Cu2O(100) at a bridging OH coverage of 5.6 nm⁻² (a proxy for the native oxide on Cu) versus amorphous SiO2 at a surface OH coverage of 4.1 nm⁻², initial uptake of methoxo(methyl)bis(methylcyclopentadienyl)hafnium with no inhibitor, at 10 Pa precursor / transition-state theory on optB88-vdW//r²SCAN+rVV10 (no better than guessing on published processes) (remark: r2SCAN+rVV10 missed its lab check on sticking probabilities; first steps on ideal surfaces, not a film's selectivity; one patch of a glass that a learned potential made; the reference surface relaxed to a lower form; the slab has a lower form; this approach missed its lab check on selectivity) / log₁₀ of the uptake-rate ratio of oxidized Cu to SiO2 at 150 °C: -2.0 / log₁₀ of the uptake-rate ratio of oxidized Cu to SiO2 at 250 °C: -3.2 / log₁₀ of the uptake-rate ratio of oxidized Cu to SiO2 at 350 °C: -4.0